Computed values

crystal, system, theory, remark, result
amorphous Ga-Zn oxide (Ga:Zn = 2:1), "O atom (bonded to 2 Ga and 1 Zn at 1.82 to 1.98 Å) (the lower in coupling of 2 such), defect-free, quenched sample 3", r²SCAN, "such values missed their lab check; a learned potential made the glass; the sign means little, as η is near 1", ¹⁷O C_Q -4.18 MHz; EFG tensor asymmetry 0.95
amorphous Ga-Zn oxide (Ga:Zn = 1:2), "O atom (neighbours Ga at 1.77 Å (which has 3 O), Zn at 1.98 Å (4 O), Zn at 2.04 Å (4 O); 3.35 Å from the defect) at an O vacancy (charge +2; the missing O was bonded to 1 Ga and 2 Zn; nearest metals Zn at 1.7 Å, Ga at 2.6 Å, Zn at 3.1 Å, Zn at 3.2 Å and Ga at 3.3 Å), 1 eV broadening, energy scale calibrated to ZnO's measured peak", r2SCAN with half a core hole, such values missed their lab check; a learned potential made the glass, "E_onset (O K-edge, σ = 0.25 Mb) 531.10 eV; O K-edge absorption centroid position in the 528–548 eV window 538.36 eV; 1st peak energy in O K-XANES (of 4 peaks) 533.9 eV; energy of the 2nd of 4 peaks in the O K-edge XANES 537.3 eV; position of the 3rd of 4 oxygen K-edge X-ray absorption peaks 542.2 eV; O K-edge XAS peak position (4th of 4 peaks) 545.1 eV"
H2PO4⁻-induced splitting of the Ti–N bond in the oxidized titanium nitride surface model Ti(OH)3-NHTi(OH)3 under aqueous conditions, "3 further explicit waters, etchant at 1 mol/L, a path on which the metal first binds the new group", ωB97M-V/C-PCM//B3LYP-D4, "this method missed its lab check; a lower path may exist; another path, with a much lower barrier, may be taken instead; the metal has fewer neighbors than in many solids, so may react far more easily than its film; the metal may hold too few waters; ωB97M-V's barriers on metals are below measured ones; forms with a further bridge, which can be much lower, were left out", "activation free energy at 25 °C (largest rise from the reactants or any earlier minimum) 39.9 kJ/mol; log₁₀(k_TST/s⁻¹) per bond (25 °C, [etchant] = 1 M) 5.8"
acac dissociation from adsorbed AlH2(acac) on Al-terminated Ni2Al3(10-11), acac: acetylacetonate, harmonic transition-state theory on RPBE//rev-vdW-DF2, "the saddle has no imaginary mode on a rigid slab; the barrier may be far too high, as the path may not begin at the reactant's lowest pose", base-10 logarithm of the per-site reverse rate constant in s⁻¹ at 300 °C and unit coverages 8.0; base-10 logarithm of the reactive sticking coefficient at 300 °C -1.7